Compound  Space group  Case  Theory  Remark  Result
rhodium aluminide  Pm-3m, #221  freestanding [100]-oriented nanowire, 0.58 nm in diameter,, 6 atoms per repeat, as Al3Rh3  RPBE on rescaled r2SCAN geometries  not checked against measurements  per-atom excess energy E_exc vs. bulk (0 K) 1.202 eV atom⁻¹; effective surface energy γ_eff at 0 K (excess energy per nominal area) 2.07 J/m^2
one Na atom on free-standing monolayer GaSe with one Se vacancy in the upper face  -  at the transition state for passing through  r2SCAN+rVV10  -  energy required to deform the sheet 1.96 eV
β-ZrF4 (100) surface  -  reaction Zr* + 4 F* + 3 HCl(g) → Zr vacancy + ZrFCl3(g) + 3 HF(g) at a top Zr atom (originally bonded to 6 F), 1.54 nm² cell  RPBE//r2SCAN+rVV10  r2SCAN+rVV10 missed its lab check on which materials etch  energy change of the overall reaction per etched atom 1.37 eV
CH2CH2I(ads) → CH2CHI(ads) + H(ads) on the Mo(110) surface  -  -  RPBE//rev-vdW-DF2  the path may rise further; only an estimate, as no saddle converged; a reactant or product has no intact minimum  intrinsic activation energy of the surface step, from the adsorbed reactant 0.19 eV
gas-phase dissociative electron attachment e⁻ + Al(EtCp) → Al + EtCp⁻  -  -  PBE0-D3(BJ)//ωB97X-D3(BJ)  not checked against measurements  0 K thermochemical threshold energy 2.27 eV
amorphous InGaZnO_x (In/Ga/Zn molar ratio 2/1/1)  -  H atom (neighbours Zn at 1.63 Å (which has 3 O), In at 2.09 Å (5 O); nearest O at 2.24 and 2.50 Å; H at 1.94 Å) with the most spin in its sphere at an O vacancy holding two H (charge +1; as two H on metals; the missing O was bonded to 1 In, 1 Ga and 1 Zn; nearest metals Zn at 1.7 Å, Ga at 2.0 Å, In at 2.3 Å, Ga at 2.8 Å and Zn at 3.6 Å)  HSE06 on r2SCAN geometries  a learned potential made the glass; the structure isn't a minimum in HSE06; this form is never the stable one in HSE06  isotropic hyperfine constant A_iso of ¹H 707 MHz; smallest-magnitude eigenvalue of the ¹H hyperfine matrix 702 MHz; second-strongest principal hyperfine coupling to the hydrogen-1 nucleus 709 MHz; largest-magnitude principal value of the ¹H hyperfine tensor 711 MHz
gas-phase reaction Ni(EtCp)2 → Ni(EtCp)(CH3) + cyclo[C(CH2)CHCHCHCH]  -  -  ωB97M(2)//PBE0-D3(BJ)  not checked against measurements  reaction enthalpy ΔrH at T = 298 K 287.9 kJ/mol
elementary step *HCHO → *HCO + *H on tetragonal-phase MoSi2(110) with mixed Mo/Si termination  -  -  rev-vdW-DF2  this method missed its lab check  intrinsic activation energy of the surface step, from the adsorbed reactant 0.56 eV; transition-state level on the energy profile, with the gas-phase reactant as zero -1.38 eV
InGaZnO4 (amorphous, low density, 5.53 g/cm³)  -  O atom (bonded to 1 In, 2 Ga and 1 Zn; 3.40 Å from the defect) at an O vacancy (charge +2; the missing O was bonded to 2 In, 1 Ga and 1 Zn; nearest metals Ga at 2.2 Å, In at 2.3 Å, In at 2.6 Å, Zn at 3.7 Å and Zn at 3.7 Å)  DFT (r2SCAN)  not checked against measurements; a learned potential made the glass; includes a lasting rearrangement of the glass; without the cell's charged background, about 0.2 eV higher per unit of positive charge; with the core hole its sign may differ  ΔEB(O 1s, initial state) with respect to the pristine-film O average 0.44 eV; ΔEB(O 1s, initial state) with respect to the same site in the defect-free cell 0.26 eV
freestanding ZrO2 membrane with (112) faces and 8 cation layers, derived from the tetragonal P42/nmc polymorph  -  indexed on a 3.6 × 3.6 × 5.2 Å cell, with 3 × (O added as a peroxide) on each face per 37 Å² cell  r2SCAN+rVV10  not checked against measurements  layer-averaged cation Bader charge (cation layer 1 from the surface, mean of top and bottom) 2.64 e; layer-averaged cation Bader charge (cation layer 2 from the surface, mean of top and bottom) 2.65 e; layer-averaged cation Bader charge (cation layer 3 from the surface, mean of top and bottom) 2.70 e; layer-averaged cation Bader charge (cation layer 4 from the surface, mean of top and bottom) 2.68 e
Langmuir–Hinshelwood reaction between Al(CH3CH(CH2)CH3)2* and CoCl2* yielding Al(CH3CH(CH2)CH3)2Cl* and CoCl* on the Al/Co-terminated CoAl(110) slab  -  -  rev-vdW-DF2  the program warned about an electronic state; the barrier may be too low, as DFT didn't follow the whole path  transition-state Co–Cl bond length for the bond being broken 2.71 angstrom; r(Al···Cl) of the newly forming bond in the transition structure 2.50 angstrom; TS imaginary mode frequency with a frozen slab (absolute value) 14 cm⁻¹; transition-state net Bader charge of the adsorbate -0.85 e; ZPE correction to Ea,fwd -0.01 eV
CH3CHCH(ads) → CH3CCH(ads) + H(ads) on the Ru(0001) surface  -  -  harmonic transition-state theory on RPBE//rev-vdW-DF2  -  log10 of the rate constant of the forward reaction in s⁻¹ at 200 °C 9.1; log10 of the rate constant of the forward reaction in s⁻¹ at 300 °C 9.8; log10 of the rate constant of the forward reaction in s⁻¹ at 400 °C 10.3; common logarithm of the rate constant of the back reaction in s⁻¹ per site, at 300 °C and unit coverages 5.0
pristine (100) surface of TiN  -  reaction Ru(tmm)(CO)3 → Ru(tmm)(CO)2* + CO* (Ru(tmm)(CO)3 = tricarbonyl(trimethylenemethane)ruthenium) at a full inhibitor layer of butanethiol (bound by BuSH → C4H9S* + ½ H2; 5.6 per nm²), less one molecule per cell,, 1.78 nm² cell, gas at 10 Pa  transition-state theory on r2SCAN+rVV10  not checked against measurements; a structure isn't fully relaxed; an upper limit; from a constrained structure, not a true saddle; the final products' energy is unknown; the inhibitors move aside, over an unknown barrier; the reference layer relaxed to a lower form; the true top may be higher; with estimated vibrations  log10 of the net rate per site in s⁻¹ at 150 °C, ignoring competing reactions -28.5; log10 of the net rate per site in s⁻¹ at 250 °C, ignoring competing reactions -23.5; log10 of the net rate per site in s⁻¹ at 350 °C, ignoring competing reactions -20.1
unsupported w-GaN(11-20) film (P6_3mc, 10 cation layers)  -  with 1 NH3 taken up on each face per 29 Å² cell  PBEsol on r2SCAN+rVV10 geometries  not checked against measurements; sensitive to the arrangement of H  absolute electrostatic potential energy difference between the vacuum regions on either side of the slab 0.00 eV
amorphous In-Ga-Zn oxide (In:Ga:Zn = 3:1:1)  -  O atom (bonded to 3 In and 1 Ga; 3.34 Å from the defect) at interstitial H (charge +1; as a hydroxyl; nearest metals In at 2.4 Å, In at 2.8 Å, Zn at 2.8 Å, In at 2.8 Å and In at 2.9 Å)  DFT (r2SCAN)  not checked against measurements; a learned potential made the glass; without the cell's charged background, about 0.2 eV higher per unit of positive charge; with the core hole its sign may differ  ΔEB(O 1s, initial state) with respect to the pristine-film O average 0.88 eV; ΔEB(O 1s, initial state) with respect to the same site in the defect-free cell 0.01 eV
amorphous In-Zn oxide (In:Zn = 1:2)  -  Zn atom (bonded to 4 O; 3.87 Å from the defect) at an O vacancy (charge +2; the missing O was bonded to 3 In and 2 Zn; nearest metals Zn at 2.2 Å, In at 2.4 Å, In at 2.4 Å, Zn at 2.4 Å and In at 2.6 Å)  DFT (r2SCAN)  such values missed their lab check; a learned potential made the glass  ⁶⁷Zn NMR quadrupolar coupling parameter C_Q 31.3 MHz; electric field gradient asymmetry parameter 0.09
HCN adsorbate on NiSi2(111), Si-terminated  -  -  rev-vdW-DF2  this method missed its lab check on binding energies  Gibbs adsorption energy within the harmonic approximation at 200 °C and 10 Pa 0.40 eV; Gibbs adsorption energy within the harmonic approximation at 300 °C and 10 Pa 0.66 eV; Gibbs adsorption energy within the harmonic approximation at 400 °C and 10 Pa 0.91 eV
atomic O adsorbed on W(110), with half a layer of O in threefold hollows (2×1)  -  coverage 0.88 per nm²  rev-vdW-DF2  not checked against measurements; a bond of the surface opens  Ead (negative values indicate attraction to the surface) -6.96 eV; adsorption energy relative to ½ O2 -3.87 eV
InAg2Mg  Fm-3m, #225  r2SCAN structure  HSE06 + Boltzmann transport with a constant mean free path  the same calculation in r2SCAN missed its lab check; the lattice has imaginary phonons at 295 K in one or more functionals  ordinary RH at 295 K (low-field limit, negative if electron-like) 2.38 ×10⁻¹⁰ m³/C
gas-phase dissociative ionization e⁻ + AlHEt → AlH + C2H5⁺ + 2 e⁻  -  -  CCSD(T)//ωB97X-D3(BJ)  not checked against measurements  0 K thermochemical threshold energy 9.77 eV
O_i near the a-Al2O3/a-InGaZnO4 interface  -  2.3 Å into the amorphous InGaZnO4 from interface 1, bonded to 2 O at charge +2, bonded to 2 Ga + 1 Zn at charge -2, Fermi level at the VBM of amorphous InGaZnO4, against O2 molecules  hybrid DFT (HSE06)  one site in one model; the defect moves or rebonds away from this site; not checked against measurements  formation energy of the defect with charge q = 0 0.67 eV
alpha-aluminium oxide  -  Fe_Al, charge -1, spin 2, about C1 symmetry, nucleus: O with 3 Al at 1.82 to 1.94 Å and 1 Fe at 1.95 Å, 1.95 Å from the atom with the most spin  r2SCAN on HSE06 geometries  in a test radical the isotropic part was over 25% off the all-electron value  isotropic hyperfine parameter a for ¹⁷O -11.5 MHz; anisotropic part b of the ¹⁷O hyperfine interaction (A∥ = a_iso + 2b) -1.96 MHz
the aqueous half-reaction [RuO2F2(OH)]⁻ + H2O + 2 H⁺ + 2 e⁻ ⇌ [RuF2(OH)3(H2O)]⁻  -  -  ωB97M-V/SMD//B3LYP-D4 with 12 explicit outer waters  the method's mean absolute error on like measurements is 0.19 V  standard reduction potential on the SHE scale 1.48 V
lanthanum- and chlorine-doped TiO2 anatase (2 La in place of titanium and 2 Cl in place of oxygen in 8 formula units)  -  lowest arrangement found, stress-free, space group P-1, the ideal anatase cell's axes a ≤ b, single domain at 0 K and fixed strain  r2SCAN+rVV10 with PBEsol's Born charges and ε∞  this method missed its lab check; the anatase cell is probably only metastable; the anatase cell is partly reconstructed  avg. static dielectric constant κ 19.3; static k-value in the a direction 16.1; static permittivity εb 24.5; c-axis static κ 17.3
gaseous Ga(OH2)⁻  -  triplet, in loosely held pieces, anion of: aquagallium  ωB97X-D3(BJ)  -  zero-point energy 0.595 eV
polar Pca2₁ Hf0.5Zr0.5O2 containing Ga on 6.25% of cation sites together with compensating O-site vacancies on 1.56% of O sites  -  (001) film at -3% biaxial strain, one quasi-random Hf15Zr15Ga2O63 cell  DFT (r2SCAN)  not checked against measurements  unit-cell parameter a 5.106 angstrom; cell length b 4.887 angstrom; cell parameter c 5.171 angstrom
bare NiSi(010), in the setting Pnma, whose b is the shortest axis  -  surface Si atom (bonded to 4 Ni and Si, and to C of the adsorbate; 0.1 Å above the adsorbate-free surface's top heavy atom) beside intact adsorbed MgCp2, coverage 0.89 per nm²  RPBE ΔSCF on r2SCAN+rVV10 geometries  its lab check passed, but had no case like this; the thin slab distorts; the surface is metastable, as it has a lower form; partly dissociated, with a bond stretched by over 18%; at best metastable, as a reacted form is lower  Si 2p3/2 core-level binding energy relative to EF (calibrated against one experimental peak) 99.68 eV; Si 2p3/2 chemical shift referenced to the substrate's own Si 2p3/2 line 0.00 eV
a-Si3N4 with 4.3 NH2/nm² and 4.3 NH/nm²  -  reaction Mo(cht)(CO)3 → Mo(cht)(CO)2* + CO (Mo(cht)(CO)3 = tricarbonyl(cycloheptatriene)molybdenum) at a full inhibitor layer of acetic acid (bound by AcOH + NH2* → C2H3O2* + NH3; 4.3 per nm²), less one molecule per cell,, 1.16 nm² cell, gas at 10 Pa  transition-state theory on r2SCAN+rVV10  not checked against measurements; its edge-sharing tetrahedra may be unusually reactive; one patch of a glass that a learned potential made; the slab has a lower form; with estimated vibrations  log10 of the net rate per site in s⁻¹ at 150 °C, ignoring competing reactions -12.0; log10 of the net rate per site in s⁻¹ at 250 °C, ignoring competing reactions -10.0; log10 of the net rate per site in s⁻¹ at 350 °C, ignoring competing reactions -8.6
amorphous In-Ga-Zn oxide (In:Ga:Zn = 1:3:2)  -  H atom (neighbours Ga at 1.60 Å (which has 3 O), Zn at 1.85 Å (3 O); nearest O at 2.64 and 2.65 Å) at an O vacancy holding two H (charge +1; as one H on metal and a hydroxyl; the missing O was bonded to 2 Ga and 2 Zn; nearest metals Zn at 1.7 Å, Ga at 1.9 Å, Ga at 2.3 Å, Zn at 2.5 Å and Ga at 3.4 Å)  LAK on r2SCAN geometries  not checked against measurements; a learned potential made the glass; it may ionize in a larger cell; this form is never the stable one in HSE06  isotropic hyperfine constant A_iso of ¹H 37.8 MHz; smallest-magnitude eigenvalue of the ¹H hyperfine matrix 29.2 MHz; second-strongest principal hyperfine coupling to the hydrogen-1 nucleus 30.1 MHz; largest-magnitude principal value of the ¹H hyperfine tensor 54.1 MHz
an isolated pair of neutral Ti and Pt atoms  -  lowest electronic state found, relative to the separate atoms  scalar-relativistic r2SCAN  not checked against measurements; r2SCAN's free Ti atom has a configuration that isn't the lowest in CCSD(T); lacks spin-orbit coupling, which matters here  interaction potential at an internuclear distance of 1 Å 141.2 eV; interaction potential at an internuclear distance of 1.1 Å 85.19 eV; interaction potential at an internuclear distance of 1.2 Å 50.95 eV; interaction potential at an internuclear distance of 1.3 Å 29.48 eV; interaction potential at an internuclear distance of 1.4 Å 15.76 eV; interaction potential at an internuclear distance of 1.5 Å 7.240 eV
clean (111) surface of platinum  -  reaction SiMe3(NMe2) → SiMe3* + NMe2* (SiMe3(NMe2) = (dimethylamino)trimethylsilane), 1.07 nm² cell  r2SCAN+rVV10  not checked against measurements; its electronic state is in doubt  energy of the adsorbed products relative to the separated reactants, with surface annealing -1.86 eV
amorphous InGaZnO_x (In/Ga/Zn molar ratio 1/2/1)  -  O atom (bonded to 1 In, 1 Ga and 1 Zn; 3.94 Å from the defect) at interstitial H (charge -1; as a hydroxyl; nearest metals Zn at 2.3 Å, Zn at 2.4 Å, Ga at 2.5 Å, In at 2.7 Å and In at 3.0 Å)  LAK on r2SCAN geometries  such values missed their lab check; a learned potential made the glass; metals trap two of the electrons, and in HSE06 such forms are almost never as stable as charge +1  ¹⁷O quadrupolar coupling constant C_Q 3.92 MHz